DFT results

| formula | space group | case | theory | result |
|---|---|---|---|---|
| hcp Rh (10-11) surface | - | 8.2 Å thick layer | PBEsol | average nearest-neighbor distance ⟨dNN⟩ 2.627 angstrom; z_max − z_min of the slab's atomic positions 6.357 angstrom; shortest interatomic distance 2.618 angstrom |
| monoclinic ordered WS1.5Se0.5 | C2/m | 2D form, 2-layer | PBE+D3(BJ) | average nearest-neighbor distance ⟨dNN⟩ 2.429 angstrom; out-of-plane distance between the outermost atoms 9.500 angstrom; average spacing between neighboring layers 6.289 angstrom |
| monoclinic Ag2CO3 (001) surface | P21/m | 5.0 Å thick layer | PBE | average nearest-neighbor distance ⟨dNN⟩ 1.563 angstrom; z_max − z_min of the slab's atomic positions 3.507 angstrom; shortest interatomic distance 1.279 angstrom |
| CeAsS | P4/nmm | (100) surface, 5.9 Å film | PBE | average nearest-neighbor distance ⟨dNN⟩ 2.749 angstrom; z_max − z_min of the slab's atomic positions 3.862 angstrom; shortest interatomic distance 2.714 angstrom |
| melilite-type La2Si3N4O3 (100) surface | - | 7.8 Å thick layer | PBEsol | average nearest-neighbor distance ⟨dNN⟩ 1.754 angstrom; z_max − z_min of the slab's atomic positions 6.403 angstrom; shortest interatomic distance 1.582 angstrom |
| rhombohedral ordered In0.4Ga0.4Al0.2As (11-20) surface | R3m | 6.2 Å thick layer | PBEsol | average nearest-neighbor distance ⟨dNN⟩ 2.500 angstrom; z_max − z_min of the slab's atomic positions 4.892 angstrom; shortest interatomic distance 2.425 angstrom |
| orthorhombic ordered Ga0.6Al0.4P0.6As0.4 (100) surface | Imm2 | 7.8 Å thick layer | PBEsol | average nearest-neighbor distance ⟨dNN⟩ 2.357 angstrom; z_max − z_min of the slab's atomic positions 6.498 angstrom; shortest interatomic distance 2.321 angstrom |
| zinc-blende AlP | F-43m | (110) surface, 11.6 Å film | PBEsol | average nearest-neighbor distance ⟨dNN⟩ 2.343 angstrom; z_max − z_min of the slab's atomic positions 10.05 angstrom; shortest interatomic distance 2.321 angstrom |
| Tl2WCl6 | Fm-3m | (110) surface, 10.7 Å film | PBE | average nearest-neighbor distance ⟨dNN⟩ 2.586 angstrom; z_max − z_min of the slab's atomic positions 10.35 angstrom; shortest interatomic distance 2.357 angstrom |
| tetragonal Ca2FeO3Cl | P4/nmm | 2D form, 1 monolayer | PBE+D3(BJ) | average nearest-neighbor distance ⟨dNN⟩ 2.181 angstrom; out-of-plane distance between the outermost atoms 11.84 angstrom; lattice parameter along the a axis 3.779 angstrom |
| trigonal scandium indium selenide (ScInSe3) | P3m1 | 2D form, 1 monolayer | PBE+D3(BJ) | average nearest-neighbor distance ⟨dNN⟩ 2.584 angstrom; out-of-plane distance between the outermost atoms 6.688 angstrom; lattice parameter along the a axis 3.972 angstrom |
| orthorhombic B3SbAs2 (010) surface | Imm2 | 20.9 Å thick layer | r2SCAN | average nearest-neighbor distance ⟨dNN⟩ 2.097 angstrom; z_max − z_min of the slab's atomic positions 19.62 angstrom; shortest interatomic distance 2.067 angstrom |
| orthorhombic ordered WGe0.5Si1.5 (010) surface | Amm2 | 9.1 Å thick layer | PBEsol | average nearest-neighbor distance ⟨dNN⟩ 2.533 angstrom; z_max − z_min of the slab's atomic positions 7.357 angstrom; shortest interatomic distance 2.492 angstrom |
| AlSb | Cmcm | (110) surface, 4.2 Å film | PBEsol | average nearest-neighbor distance ⟨dNN⟩ 2.689 angstrom; z_max − z_min of the slab's atomic positions 2.838 angstrom; shortest interatomic distance 2.689 angstrom |
| Ga2Al2Sb3As | R3m | (11-20) surface, 8.7 Å film | PBE | average nearest-neighbor distance ⟨dNN⟩ 2.600 angstrom; z_max − z_min of the slab's atomic positions 7.249 angstrom; shortest interatomic distance 2.449 angstrom |
| wurtzite GaAs | P63mc | (10-10) surface, 13.8 Å film | PBEsol | average nearest-neighbor distance ⟨dNN⟩ 2.438 angstrom; z_max − z_min of the slab's atomic positions 12.11 angstrom; shortest interatomic distance 2.376 angstrom |